- a free-standing (001) film of 6 cation layers cut from polar orthorhombic (Pca21) ZrO2, polar axis c, 1×2 cell, with 1 × (O²⁻ added on the positive face and O²⁻ taken off on the negative face) per 53 Å² cell: r2SCAN+rVV10 (remark: not checked against measurements) expansion (+) or contraction (−) of the 1–2 cation layer spacing relative to bulk (numbering starts at the face the polarization points toward) 1.2 %, expansion (+) or contraction (−) of the 2–3 cation layer spacing relative to bulk (numbering starts at the face the polarization points toward) -1.1 %, expansion (+) or contraction (−) of the 3–4 cation layer spacing relative to bulk (numbering starts at the face the polarization points toward) -1.2 %, expansion (+) or contraction (−) of the 4–5 cation layer spacing relative to bulk (numbering starts at the face the polarization points toward) 0.6 %, expansion (+) or contraction (−) of the 5–6 cation layer spacing relative to bulk (numbering starts at the face the polarization points toward) 0.9 %
- t-HfO₂ (100) slab in vacuum (P42/nmc, 8 cation layers), planes indexed using lattice constants 3.6, 3.6, 5.2 Å, after adsorption of 1 H₂O on each face of the 37 Å² cell: r2SCAN+rVV10 (remark: not checked against measurements; it may have no barrier to the lower form; sensitive to the arrangement of H; only metastable) cation layer 1–2 spacing change vs. bulk (layer 1 on the higher-E_vac side) -8.7 %, cation layer 2–3 spacing change vs. bulk (layer 1 on the higher-E_vac side) 4.3 %, cation layer 3–4 spacing change vs. bulk (layer 1 on the higher-E_vac side) -1.5 %, cation layer 4–5 spacing change vs. bulk (layer 1 on the higher-E_vac side) 2.7 %, cation layer 5–6 spacing change vs. bulk (layer 1 on the higher-E_vac side) -4.8 %, cation layer 6–7 spacing change vs. bulk (layer 1 on the higher-E_vac side) 12.4 %